## ferroelectric o-phase (Pca21) Hf0.5Zr0.5O2 (001) layer between two grounded Mo (110) contacts, 8 cation planes thick, ordered alloy, bcc Mo strained to fit the film, single domain, polarization counted from cubic fluorite, with Si in place of all the outermost cations at its top interface, polarized away from the top interface, planes counted from the interface that the polarization points away from
r2SCAN+rVV10 results
remark: not checked against measurements
local density of states at the Fermi energy in cation plane 7: 0.0078 per eV per cation
local density of states at the Fermi energy in cation plane 8: 0.15 per eV per cation

## short-circuited capacitor of tetragonal P4mm PbTiO3(001) with Rh-terminated RhAl(001) electrodes, 16 cation planes thick, ending in TiO2 below and PbO above, CsCl-type RhAl strained to fit the film, abrupt single-domain model, polarized away from the top interface, planes counted from the interface that the polarization points away from
r2SCAN+rVV10 results
remark: not checked against measurements; the electrode is strained by up to 7.8%
local density of states at the Fermi energy in cation plane 7: 5.1e-05 per eV per cation
local density of states at the Fermi energy in cation plane 8: 4.3e-05 per eV per cation
local density of states at the Fermi energy in cation plane 9: 8.4e-05 per eV per cation
local density of states at the Fermi energy in cation plane 10: 0.0024 per eV per cation
local density of states at the Fermi energy in cation plane 11: 0.00076 per eV per cation
local density of states at the Fermi energy in cation plane 12: 0.078 per eV per cation

## shorted SrRuO3(001)/BaTiO3(001)/SrRuO3(001) MFM stack (tetragonal P4mm ferroelectric, SrO electrode termination), 17 cation planes thick, ending in TiO2, cubic perovskite SrRuO3 strained to fit the film, abrupt single-domain model, with Zr in place of all the outermost cations at its top interface, polarized away from the top interface, planes counted from the interface that the polarization points away from
r2SCAN+rVV10 results
remark: not checked against measurements
local density of states at the Fermi energy in cation plane 7: 2e-06 per eV per cation
local density of states at the Fermi energy in cation plane 8: 3.4e-08 per eV per cation
local density of states at the Fermi energy in cation plane 9: 2.3e-06 per eV per cation
local density of states at the Fermi energy in cation plane 10: 1.3e-07 per eV per cation
local density of states at the Fermi energy in cation plane 11: 2.3e-05 per eV per cation
local density of states at the Fermi energy in cation plane 12: 1.9e-06 per eV per cation

## ferroelectric o-phase (Pca21) Hf0.5Zr0.5O2 (001) layer between two grounded Ta (110) contacts, 8 cation planes thick, ordered alloy, bcc Ta strained to fit the film, abrupt single-domain model, polarization counted from cubic fluorite, planes counted from the interface that the polarization points away from
r2SCAN+rVV10 results
remark: not checked against measurements
local density of states at the Fermi energy in cation plane 7: 0.013 per eV per cation
local density of states at the Fermi energy in cation plane 8: 0.21 per eV per cation

## CoAl(110)/FE-Hf0.5Zr0.5O2(001) (Pca2_1)/CoAl(110) junction at zero bias (short circuit), 8 cation planes thick, ordered alloy, CsCl-type CoAl strained to fit the film, abrupt single-domain model, polarization counted from cubic fluorite, polarized from bottom to top, with one O moved from the film's outermost layer into the electrode at the top interface, one per 79 Å², neutral cell, planes counted from the interface that the polarization points away from
r2SCAN+rVV10 results
remark: not checked against measurements; the electrode is strained by up to 6.9%
local density of states at the Fermi energy in cation plane 7: 0.0050 per eV per cation
local density of states at the Fermi energy in cation plane 8: 0.084 per eV per cation

## short-circuited Pt(111)/wurtzite Al0.67Sc0.33N(0001)/Pt(111) capacitor, 8 cation planes thick, ordered alloy with zigzag chains of the rarer cation, at -1% biaxial strain, fcc Pt strained to fit the film, abrupt single-domain model, planes counted from the interface that the polarization points away from
r2SCAN+rVV10 results
remark: not checked against measurements
local density of states at the Fermi energy in cation plane 7: 0.0079 per eV per cation
local density of states at the Fermi energy in cation plane 8: 0.017 per eV per cation

## shorted SrVO3(001)/BaTiO3(001)/SrVO3(001) MFM stack (tetragonal P4mm ferroelectric, VO2 electrode termination), 17 cation planes thick, ending in BaO, cubic perovskite SrVO3 strained to fit the film, abrupt single-domain model, planes counted from the interface that the polarization points away from
r2SCAN+rVV10 results
remark: not checked against measurements
local density of states at the Fermi energy in cation plane 7: 4.1e-06 per eV per cation
local density of states at the Fermi energy in cation plane 8: 5.3e-05 per eV per cation
local density of states at the Fermi energy in cation plane 9: 4e-06 per eV per cation
local density of states at the Fermi energy in cation plane 10: 0.00060 per eV per cation
local density of states at the Fermi energy in cation plane 11: 3.5e-05 per eV per cation
local density of states at the Fermi energy in cation plane 12: 0.0059 per eV per cation

## metal-ferroelectric-metal stack of (001)-oriented P4mm BaTiO3 and Cr(001) electrodes at zero bias, 17 cation planes thick, ending in TiO2, bcc Cr strained to fit the film, abrupt single-domain model, planes counted from the interface that the polarization points away from
r2SCAN+rVV10 results
remark: not checked against measurements
local density of states at the Fermi energy in cation plane 7: 0.00028 per eV per cation
local density of states at the Fermi energy in cation plane 8: 5.1e-06 per eV per cation
local density of states at the Fermi energy in cation plane 9: 0.00037 per eV per cation
local density of states at the Fermi energy in cation plane 10: 1.7e-05 per eV per cation
local density of states at the Fermi energy in cation plane 11: 0.0022 per eV per cation
local density of states at the Fermi energy in cation plane 12: 0.00011 per eV per cation

## RuO2/o-ZrO2/RuO2 stack in short circuit ((001)-oriented Pca2_1 film, O-terminated (100) electrodes), 8 cation planes thick, rutile RuO2 strained to fit the film, abrupt single-domain model, polarization counted from cubic fluorite, polarity named as it started, planes counted from the interface that the polarization points away from
r2SCAN+rVV10 results
remark: not checked against measurements; the film's middle turned into the tetragonal phase; an electrode reconstructed
local density of states at the Fermi energy in cation plane 7: 0.0026 per eV per cation
local density of states at the Fermi energy in cation plane 8: 0.047 per eV per cation

## ferroelectric o-phase (Pca21) Hf0.5Zr0.5O2 (001) layer between two grounded W (110) contacts, 8 cation planes thick, ordered alloy, bcc W strained to fit the film, abrupt single-domain model, polarization counted from cubic fluorite, with 1/2 O removed and 1/2 N added for each outermost cation at its top interface, polarized toward the top interface, planes counted from the interface that the polarization points away from
r2SCAN+rVV10 results
remark: not checked against measurements
local density of states at the Fermi energy in cation plane 7: 0.0094 per eV per cation
local density of states at the Fermi energy in cation plane 8: 0.15 per eV per cation

## short-circuited Cu(001)/wurtzite AlN(0001)/Cu(001) capacitor, tFE = 8 cation layers, Cu (fcc) strained to the FE, abrupt interfaces, single domain, P pointing toward higher layer numbers
r2SCAN+rVV10 results
remark: not checked against measurements; the electrode is strained by up to 6.4%
local density of states at the Fermi energy in cation plane 7: 0.0058 per eV per cation
local density of states at the Fermi energy in cation plane 8: 0.028 per eV per cation

## metal-ferroelectric-metal stack of (001)-oriented P4mm KNbO3 and Al(001) electrodes at zero bias, 16 cation planes thick, ending in NbO2 below and KO above, fcc Al strained to fit the film, abrupt single-domain model, polarized away from the top interface, planes counted from the interface that the polarization points away from
r2SCAN+rVV10 results
remark: not checked against measurements; an electrode reconstructed
local density of states at the Fermi energy in cation plane 7: 0.00063 per eV per cation
local density of states at the Fermi energy in cation plane 8: 0.061 per eV per cation
local density of states at the Fermi energy in cation plane 9: 0.0015 per eV per cation
local density of states at the Fermi energy in cation plane 10: 0.14 per eV per cation
local density of states at the Fermi energy in cation plane 11: 0.0030 per eV per cation
local density of states at the Fermi energy in cation plane 12: 0.28 per eV per cation

## TiN/o-ZrO2/TiN stack in short circuit ((001)-oriented Pca2_1 film, Ti-terminated (111) electrodes), 8-cation-layer single-domain film, rock-salt TiN electrodes strained to match it, atomically abrupt interfaces, polarization relative to the cubic fluorite phase, layers counted from the interface at the tail of the polarization vector
r2SCAN+rVV10 results
remark: not checked against measurements
local density of states at the Fermi energy in cation plane 7: 0.10 per eV per cation
local density of states at the Fermi energy in cation plane 8: 0.33 per eV per cation

## TaC/o-ZrO2/TaC stack in short circuit ((001)-oriented Pca2_1 film, Ta-terminated (111) electrodes), 8-cation-layer single-domain film, rock-salt TaC electrodes strained to match it, atomically abrupt interfaces, polarization relative to the cubic fluorite phase, layers counted from the interface at the tail of the polarization vector
r2SCAN+rVV10 results
remark: not checked against measurements
local density of states at the Fermi energy in cation plane 7: 0.0063 per eV per cation
local density of states at the Fermi energy in cation plane 8: 0.14 per eV per cation

## short-circuited W(110)/wurtzite Al0.67Sc0.33N(0001)/W(110) capacitor, 8 cation planes thick, ordered alloy with zigzag chains of the rarer cation, bcc W strained to fit the film, abrupt single-domain model, planes counted from the interface that the polarization points away from
r2SCAN+rVV10 results
remark: not checked against measurements
local density of states at the Fermi energy in cation plane 7: 0.0091 per eV per cation
local density of states at the Fermi energy in cation plane 8: 0.041 per eV per cation

## a shorted capacitor of polar (Pca21) Hf0.5Zr0.5O2 (111) between Ru(0001) electrodes, 10 cation planes thick, ordered alloy, hcp Ru strained to fit the film, abrupt single-domain model, polarization counted from cubic fluorite, planes counted from the interface that the polarization points away from
r2SCAN+rVV10 results
remark: not checked against measurements
local density of states at the Fermi energy in cation plane 7: 1.4e-05 per eV per cation
local density of states at the Fermi energy in cation plane 8: 0.00034 per eV per cation
local density of states at the Fermi energy in cation plane 9: 0.0062 per eV per cation
local density of states at the Fermi energy in cation plane 10: 0.12 per eV per cation